* ordered Ba0.75Sr0.25HfO3 (Amm2), ε_biax = +3.6% in the (001) plane: PBEsol largest O–ligand distance in the first coordination shell 2.154 Å, strain component in the direction normal to (001) -2.014 %
* β-Ga2O3, ε_biax = +1.5% in the (010) plane: r2SCAN largest O–ligand distance in the first coordination shell 2.083 Å, strain component in the direction normal to (010) -0.861 %
* brookite (TiO2): r2SCAN largest O–ligand distance in the first coordination shell 2.064 Å
* monoclinic BaBiO3 (C2/m), ε_biax = +1% in the (001) plane: r2SCAN largest O–ligand distance in the first coordination shell 2.313 Å, strain component in the direction normal to (001) -0.922 %